Crystal; Functional; Remark; Energy cost of forming the defect [eV]
threefold vacancy in ZrO2 at Δμ(O) = −4 eV; VASP (PBEsol, Makov-Payne); Fermi level 2 eV below the conduction edge; -0.369
defect cluster of two Y impurities and one adjacent vacancy (CN = 4 vacant site) in HfO2 with Δμ(O) = −4.15 eV; VASP (PBEsol, Makov-Payne); Fermi level 2 eV below the conduction edge; 3.13
Y2O3 with 4-fold coordinated chlorine next to titanium and silicon for Δμ(O) = −4.2 eV; HSE06 hybrid DFT; Fermi level 2 eV below the conduction edge; 1.61